Formula & Space group & Case & Functional & Remark & Result \\
\hline
GaAl$_3$As$_3$Sb & P3m1 & neutral point defect $\mathrm{Al_{Sb}}$, 32-atom host supercell, chemical potentials taken from the elemental phases & GGA-PBEsol & doubtful & formation energy E$_f$ 1.7 eV \\
SnGe$_5$ & P2$_1$/m & - & r²SCAN & - & N(E) within ~0.4 eV of E$_F$ 0.043 states/eV per atom \\
AgAuAsPO$_4$ & Pm & - & OFR2 & doubtful: it includes the strain energy of another functional's geometry & E$_f$ -0.8 eV atom⁻¹ \\
CrIr$_3$(111) surface & Pm$\bar{3}$m & 4.4 Å slab & mBEEF & doubtful & spin polarization around the Fermi energy 28.16 % \\
Ag$_3$Cu(100) surface & P4/nmm & 7.1 Å slab & GGA-PBEsol & - & N(E) within ~0.2 eV of E$_F$ 0.299 states/eV per atom \\
MgV$_2$ZrO$_6$ & R3 & - & r²SCAN & - & a-axis lattice constant 5.171 Å; unit-cell edge length c 13.91 Å \\
alpha-V$_2$O$_5$ & - & - & r2SCAN+D3(BJ) & - & reciprocal of the direction-averaged inverse hole effective mass 2.496 m0 \\
Ga$_2$Se$_5$ & I4/m & - & PET-MAD-S 1.6 (machine-learned potential) & - & G$_{VRH}$ 21.61 GPa; E$_{VRH}$ 50.23 GPa; C$_{11}$ 53.46 GPa; C$_{12}$ -4.51 GPa; C$_{13}$ 14.15 GPa; C$_{33}$ 83.16 GPa \\
PdAuAl2 & Pmn21 & - & r²SCAN & doubtful: the cell and its end members may not have kept one structure & enthalpy of mixing ΔH$_{mix}$ from the Pnma end members AuAl and PdAl -40.12 meV/atom \\
Hf2NbVN4 & Cm & - & GGA-PBEsol & without LO-TO splitting & ω$_{max}$(Γ) 659 cm-1 \\
In2TeSe & R-3m & - & PET-MAD-S 1.6 (machine-learned potential) & - & V/N 28 Å^3/atom \\
PtSSe & Cm & sheet, 1 ML & HSE06+D3 & doubtful & ionization potential 6.2 eV \\
IrGe$_4$ & P3$_1$21 & point defect $\mathrm{Na_{Ge}}$ (site 2 of 3), site fraction 1/24 & r²SCAN & - & substitutional energy 1.0 eV \\
Fe3NiGa12 & Amm2 & - & HSE06 & - & N(E) within ~0.4 eV of E$_F$ 0.124 states/eV per atom; spin polarization around the Fermi energy 44.32 %; maximum atom-resolved spin moment 1.306 μ_B \\
SrZn$_2$AlSi(100) surface & I4mm & 10.6 Å slab & SG4 & - & calculated bandgap energy 0.0 eV \\
Fr4RbBr5 & Immm & (010) surface, 7.3 Å film & HSE06 & - & specific surface energy 0.1 J/m^2 \\
IOF$_3$ & P2$_1$2$_1$2$_1$ & point defect $\mathrm{Sn_{I}}$, Sn doping level: 25% & r2SCAN+D3(BJ) & doubtful & volume change per atom -3.651 % \\
PtAuAg$_2$ & R$\bar{3}$m & - & TM & doubtful: it includes the strain energy of another functional's geometry & E$_f$ 0.0 eV atom⁻¹ \\
BaVF$_6$(11$\bar{2}$0) surface & R$\bar{3}$m & 7.4 Å slab & r2SCAN+rVV10 & - & total magnetic moment per atom 0.1 Bohr magnetons per atom \\
CaAuCuGe$_2$ & I$\bar{4}$m2 & neutral point defect $\mathrm{V_{Cu}}$, 25-atom host supercell, chemical potentials taken from the elemental phases & r2SCAN+SOC & - & formation energy E$_f$ 0.6 eV \\
Ca6VO8 & I4/mmm & - & OFR2 & - & spin polarization around the Fermi energy 99.97 %; maximum atom-resolved spin moment 0.967 μ_B \\
RhPdAs(10$\bar{1}$0) surface & P$\bar{6}$2m & 22.3 Å slab & HSE06 & doubtful: it includes the strain energy of another functional's geometry & specific surface energy 1.5 J/m^2 \\
PdAg3 & P63/mmc & (0001) surface, 11.6 Å film & r2SCAN-L & doubtful & vacuum work function 4.5 eV \\
Al$_5$P$_2$AsSb$_2$(100) surface & Imm2 & 6.1 Å slab & HISS+SOC & - & electron affinity 4.9 eV \\